{"compound": "magnesium- and fluorine-doped TiO₂ anatase (1 Mg in place of titanium and 2 F in place of oxygen in 8 formula units)", "system": "minimum-energy configuration among those tried, stress σ = 0, SG Cm, ideal anatase axes a ≤ b", "method": "r2SCAN+rVV10", "remark": "not checked against measurements", "cell length a [Å]": 3.769, "unit cell parameter b [Å]": 3.841, "unit cell parameter c [Å]": 9.507, "formula-unit volume [Å3]": 34.40}
{"compound": "hexagonal wurtzite Al₀.₆₇Sc₀.₃₃N with compensating cation and N vacancies at sublattice site fractions of 2.08% and 2.08% respectively", "system": "zero pressure, one Al₃₁Sc₁₆N₄₇ SQS", "method": "hybrid DFT (HSE06)", "a-axis lattice parameter [Å]": 3.280, "c lattice parameter [Å]": 4.961}
{"compound": "rock salt AlN with B on 8.33% of the cation sites", "system": "stress-free, one quasi-random Al44B4N48 cell", "method": "r2SCAN+rVV10", "remark": "not checked against measurements", "a-axis lattice parameter [Å]": 4.042}
{"compound": "wz-GaN:Sr,Si with 8.33% Sr and 8.33% Si as percentages of all cation sites", "system": "zero pressure, one Ga₄₀Sr₄Si₄N₄₈ SQS", "method": "DFT (PBEsol)", "remark": "not checked against measurements", "a-axis lattice parameter [Å]": 3.221, "c lattice parameter [Å]": 5.251}
{"compound": "rs-Al₀.₇₅Sc₀.₂₅N doped with 6.25 cat.% Zn and compensated by V_N on 2.08% of the N sites", "system": "zero pressure, one Al₃₃Sc₁₂Zn₃N₄₇ SQS", "method": "DFT (r2SCAN)", "remark": "not checked against measurements", "a-axis lattice parameter [Å]": 4.195}
{"compound": "layered hexagonal (held flat) Ga0.75Sc0.25N with compensating vacancies on 4.17% of the cation sites and compensating vacancies on 4.17% of the N sites", "system": "stress-free, one quasi-random Ga34Sc12N46 cell", "method": "DFT (PBEsol)", "a-axis lattice parameter [Å]": 3.409, "c lattice parameter [Å]": 4.545}
{"compound": "a (001) superlattice of anatase TiO2 and HfO2", "system": "1 and 1 cation planes in turn, stress-free, space group C2, the ideal anatase cell's axes a ≤ b", "method": "r2SCAN+rVV10", "remark": "not checked against measurements", "cell length a [Å]": 3.902, "unit cell parameter b [Å]": 3.902, "unit cell parameter c [Å]": 9.985, "formula-unit volume [Å3]": 38.00, "maximum deviation of the cell angles from 90° [degrees]": 0.5}
{"compound": "layered hexagonal (held flat) Al0.67Sc0.33N with Ga on 25% of the cation sites", "system": "stress-free, one quasi-random Al20Sc16Ga12N48 cell", "method": "DFT (PBEsol)", "a-axis lattice parameter [Å]": 3.442, "c lattice parameter [Å]": 4.366}
{"compound": "ZrO₂ (polar orthorhombic Pca2₁) doped with Al on 6.25% of the cation sublattice and charge-balanced by vacancies on 1.56% of O sites", "system": "(001) film, 0% biaxial strain, one Zr₃₀Al₂O₆₃ SQS", "method": "DFT-LDA", "remark": "not checked against measurements", "a-axis lattice parameter [Å]": 5.190, "b-axis lattice parameter [Å]": 5.000, "c lattice parameter [Å]": 5.018}
{"compound": "wurtzite Al0.83Sc0.17N with Gd on 8.33% of the cation sites", "system": "stress-free, one quasi-random Al36Sc8Gd4N48 cell", "method": "DFT-LDA", "remark": "not checked against measurements", "a-axis lattice parameter [Å]": 3.228, "c lattice parameter [Å]": 4.995}
{"compound": "PdY", "space_group": "#63", "system": "setting with a shortest and b longest", "method": "DFT (r2SCAN)", "a-axis length [Å]": 3.732, "unit-cell parameter b [Å]": 10.485, "unit-cell parameter c [Å]": 4.561}
{"compound": "rock salt Al0.75Sc0.25N with Ga on 16.7% of the cation sites", "system": "stress-free, one quasi-random Al28Sc12Ga8N48 cell", "method": "DFT (PBEsol)", "a-axis lattice parameter [Å]": 4.199}
{"compound": "rutile TiO2 with 1 In for Ti and 1 P for Ti in 8 formula units", "system": "lowest arrangement found, stress-free, space group Cm, the ideal rutile cell's axes a ≤ b", "method": "r2SCAN+rVV10", "remark": "not checked against measurements", "cell length a [Å]": 4.618, "unit cell parameter b [Å]": 4.618, "unit cell parameter c [Å]": 2.951, "formula-unit volume [Å3]": 31.45, "maximum deviation of the cell angles from 90° [degrees]": 2.2}
{"compound": "layered hexagonal GaN alloyed with Sc (41.7% of the cation sublattice), flat layers imposed", "system": "lattice-matched in plane to wurtzite (0001), biaxially strained by -3%, one SQS supercell (Ga₂₈Sc₂₀N₄₈)", "method": "DFT (r2SCAN)", "remark": "not checked against measurements", "a-axis lattice parameter [Å]": 3.237, "c lattice parameter [Å]": 5.353}
{"compound": "B1-phase Al₀.₆₇Sc₀.₃₃N with Gd occupying 4.17% of cation sites", "system": "zero pressure, one Al₃₀Sc₁₆Gd₂N₄₈ SQS", "method": "r2SCAN+rVV10", "remark": "not checked against measurements", "a-axis lattice parameter [Å]": 4.264}
{"compound": "Nb", "space_group": "#229", "method": "DFT (r2SCAN)", "a-axis length [Å]": 3.304, "experiment": "a = 3.301 Å (bcc, 298 K)"}
{"compound": "polar orthorhombic (Pca21) Hf0.5Zr0.5O2 with Ga on 3.12% of the cation sites and Ta on 3.12% of the cation sites", "system": "stress-free, one quasi-random Hf15Zr15GaTaO64 cell", "method": "DFT-LDA", "remark": "not checked against measurements", "a-axis lattice parameter [Å]": 5.195, "b-axis lattice parameter [Å]": 4.985, "c lattice parameter [Å]": 5.006}
{"compound": "Al₀.₈₃Sc₀.₁₇N in the zinc blende structure with compensating vacancy concentrations of 4.17% on the cation sublattice and 4.17% on the nitrogen sublattice", "system": "zero pressure, one Al₃₈Sc₈N₄₆ SQS", "method": "r2SCAN+rVV10", "a-axis lattice parameter [Å]": 4.458}
{"compound": "polar orthorhombic (Pca21) HfO2 with Ce on 3.12% of the cation sites", "system": "stress-free, one quasi-random Hf31CeO64 cell", "method": "r2SCAN+rVV10", "a-axis lattice parameter [Å]": 5.241, "b-axis lattice parameter [Å]": 5.032, "c lattice parameter [Å]": 5.058}
{"compound": "wurtzite-structure Al₀.₇₅Sc₀.₂₅N with 16.7% of its cation sites occupied by Ga", "system": "(0001) film, +3% biaxial strain, one Al₂₈Sc₁₂Ga₈N₄₈ SQS", "method": "DFT (PBEsol)", "remark": "not checked against measurements", "a-axis lattice parameter [Å]": 3.329, "c lattice parameter [Å]": 4.874}
{"compound": "ZB GaN containing 8.33% yttrium (cation basis)", "system": "zero pressure, one Ga₄₄Y₄N₄₈ SQS", "method": "r2SCAN+rVV10", "remark": "not checked against measurements", "a-axis lattice parameter [Å]": 4.551}
{"compound": "zinc and titanium co-doped zinc blende GaN, 8.33 at.% Zn and 8.33 at.% Ti on the cation sublattice", "system": "zero pressure, one Ga₄₀Zn₄Ti₄N₄₈ SQS", "method": "r2SCAN+rVV10", "remark": "not checked against measurements", "a-axis lattice parameter [Å]": 4.505}
{"compound": "rock salt Ga0.75Sc0.25N with In on 16.7% of the cation sites", "system": "stress-free, one quasi-random Ga28Sc12In8N48 cell", "method": "r2SCAN+rVV10", "remark": "not checked against measurements", "a-axis lattice parameter [Å]": 4.369}
{"compound": "anatase cell of 8 TiO₂ units with 1 Lu and 1 Ta occupying Ti positions", "system": "most favorable arrangement found, P2 symmetry, no external stress, a ≤ b in the ideal anatase frame", "method": "r2SCAN+rVV10", "remark": "not checked against measurements; its symmetry isn't settled", "cell length a [Å]": 3.831, "unit cell parameter b [Å]": 3.831, "unit cell parameter c [Å]": 9.784, "formula-unit volume [Å3]": 35.91, "maximum deviation of the cell angles from 90° [degrees]": 0.1}